Calculated properties

Ru2HfSi2 (space group I4/mmm, tetragonal) was studied in DFT-PBEsol, where its K0 equals 210 GPa. Within DFT-PBEsol, Ca2RhAl3 (space group R-3m) is found to have a calculated bandgap energy of 0.0 eV. Within DFT (LDA), RhZrSi (space group Pnma, orthorhombic) is found to have an electronic density of states near the Fermi level (within about 0.4 eV) of 0.641 states/eV per atom. InGeAsS (space group P3m1, trigonal) was studied in HSE06+D3(BJ), where its calculated minimum direct band gap equals 1.143 eV and its hole conductivity effective mass (directional harmonic mean) equals 0.275 m0. Within BLYP, CaSc2TiO6 (space group R-3) is found to have an E_form of -3.5 eV/atom. Within DFT-HSE06, CsFr2HF2 (space group C2/m, monoclinic) (remark: doubtful: it includes the strain energy of another functional's geometry) is found to have an alloy formation enthalpy from the P-3m1 parent compounds Fr3HF2 and Cs3HF2 of 1.730 meV atom⁻¹. Within r2SCAN+D3(BJ)-ATM, Ba3B2Ti3O12 (space group P-62m, hexagonal) is found to have a lowest q = 0 optical phonon frequency ν_opt (minus sign if imaginary) of -140.7 1/cm, a one-third of the trace of the high-frequency dielectric tensor of 4.591, a directionally averaged long-wavelength refractive index of 2.143 and a linear birefringence (e-ray index minus o-ray index) of 0.176. TiZnO3 (space group P-1, triclinic) (+2% biaxial strain in the (001) plane, other dimensions held) was studied in HSE06+BSE, where its binding energy of the lowest zero-momentum exciton equals 1.256 eV, its energy of the first bright exciton equals 4.077 eV and its RI at 589 nm (incl. excitons) equals 2.054.